Simulation summary

Compound, System, Theory, Remark, Result
amorphous Ga-Zn-O with Ga:Zn = 5:1, metal atom (of those within 4 Å) whose 1s level changes most at interstitial H (charge +1), DFT-r2SCAN, such values missed their lab check; a learned potential made the glass; some sites include a lasting rearrangement of the glass, site-averaged size of the nuclear quadrupole coupling constant C_Q of ⁷¹Ga over 5 sites with 5 O neighbors 17.5 MHz
amorphous In-Ga-O with In:Ga = 3:1, nearest metal to an H on metal at an O vacancy holding one H (charge -1; with two electrons trapped on metals), DFT-r2SCAN, such values missed their lab check; a learned potential made the glass; most sites may ionize in a larger cell; some sites aren't minima in HSE06; some sites include a lasting rearrangement of the glass; most sites are probably less stable than at charge +1, "magnitude of the ⁷¹Ga quadrupole coupling constant C_Q, averaged over 7 sites where the metal is Ga 16.4 MHz; minimum absolute ⁷¹Ga quadrupolar coupling constant C_Q among 7 sites where that atom is Ga 10.7 MHz; maximum absolute ⁷¹Ga quadrupolar coupling constant C_Q among 7 sites where that atom is Ga 22.8 MHz; 1σ variability of the ⁷¹Ga QCC magnitude (C_Q) among 7 Ga sites 4.1 MHz"
amorphous indium gallium zinc oxide with an atomic ratio of In:Ga:Zn = 2:1:2, nearest metal to an H on metal at an O vacancy holding one H (charge -1; with two electrons trapped on metals), DFT-r2SCAN, such values missed their lab check; a learned potential made the glass; most sites may ionize in a larger cell; some sites include a lasting rearrangement of the glass; most sites are probably less stable than at charge +1, "magnitude of the ⁷¹Ga quadrupole coupling constant C_Q, averaged over 7 sites where the metal is Ga 19.6 MHz; minimum absolute ⁷¹Ga quadrupolar coupling constant C_Q among 7 sites where that atom is Ga 11.7 MHz; maximum absolute ⁷¹Ga quadrupolar coupling constant C_Q among 7 sites where that atom is Ga 25.9 MHz; 1σ variability of the ⁷¹Ga QCC magnitude (C_Q) among 7 Ga sites 4.8 MHz; average magnitude of ⁷¹Ga C_Q in GaO_3H_1 environments (4 sites) 20.4 MHz; average magnitude of ⁷¹Ga C_Q in GaO_4H_1 environments (3 sites) 18.5 MHz"